Simulation summary

According to HSE06, LaScAu$_{2}$Ga$_{2}$ [C2/m, monoclinic] has a computed energy band gap of 0.00 eV.